crystal & symmetry & theory & lowest zone-center optical phonon frequency (negative if imaginary) [cm^-1] \\
\hline
Co2W2BP & Pmn21 & MACE-MPA-0 (machine-learned potential) & 104.0 \\
Zr4CN3 & C2/m & SevenNet-0 (machine-learned potential) & 130.3 \\
Al2NiCo & I4/mmm & PBE & 171.1 \\
In4CuLi & I422 & MACE-MPA-0 (machine-learned potential) & 51.17 \\